Calculated properties

Calculations on Sb_In in rhombohedral IGZO (ZnInGaO4) (R3m, rhombohedral) (ordered model, q = +2, n_def = 1×10²⁰ cm⁻³, T = 300 K, BTE-RTA without phonon-carrier scattering) with r2SCAN + T-matrix and Boltzmann transport (remark: this method missed its lab check on dopants that give free carriers; the defect's scattering is probably a little low; the real, disordered material conducts heat much less well) yield a phonon mean free path (below which 50% of the heat is carried) of 190 nm.